DFT results

| formula | system | method | remark | segregation energy from the same defect in bulk NiSi2 (negative if bound) [eV] |
|---|---|---|---|---|
| diffusion of the interstitial O along the coincidence interface of Si-terminated NiSi2(111) with N-terminated TiN(111) | matched at 7:12 surface cells, rotated by 10.9°, TiN strained by -2.8% and -2.8% | PBEsol | the same calculation in r2SCAN missed its lab check; an idealized interface; some host atoms leave their sites in the lowest form | -1.84 |